Calculated properties

a test of r2SCAN's magnetic order (no splitting calculated) gives BaCoOS (Cmcm, No. 63) a HSE06-calculated average altermagnetic (AM) splitting of opposite-spin bands of 0.000 eV.

r2SCAN gives LiHfIrSn (F4̄3m, No. 216) a density of 11.90 g/cm3, a signed distance to the hull of all other phases (positive above) of 385 meV atom⁻¹, an atomisation energy per atom of 5.01 eV atom⁻¹ and a density of states at the Fermi level of 0.46 per eV per atom.

r2SCAN predicts that Cs₁₁Ni₉O₂₀ (P1, No. 1) has a density of 4.21 g/cm3, a signed distance to the hull of all other phases (positive above) of 43 meV atom⁻¹ and an atomisation energy per atom of 3.92 eV atom⁻¹.

r2SCAN predicts that LaPtCu₄ (F4̄3m, No. 216) has a density of 10.64 g/cm3, a signed distance to the hull of all other phases (positive above) of 112 meV atom⁻¹, an atomisation energy per atom of 4.51 eV atom⁻¹ and a density of states at the Fermi level of 0.60 per eV per atom.

r2SCAN predicts that BaSc(BO3)(CO3) (R3c) has a formation energy from the elements of -2.84 eV atom⁻¹.

r2SCAN gives Ba2Mg4Cd13 (R3m) a volume of 24.2 Å3/atom.

r2SCAN+rVV10 gives KAg2FeV2O8 (P-3m1) a density of 4.89 g/cm3, a signed distance to the hull of all other phases (positive above) of 27 meV atom⁻¹ and an atomisation energy per atom of 5.11 eV atom⁻¹.

r2SCAN gives MoNiP₂ (P6₃/mmc, No. 194) a bulk modulus B0 of 200 GPa.